Computed values

According to HSE06 hybrid DFT, ordered In0.75Al0.25Sb in Fmm2 has a calculated E_g of 0.8 eV.
At the SevenNet-0 (machine-learned potential) level, TaNb2Co2Al7 in Cm shows a wavenumber of the lowest-lying optical phonon at the Brillouin zone centre (negative if imaginary) of 69.91 cm⁻¹.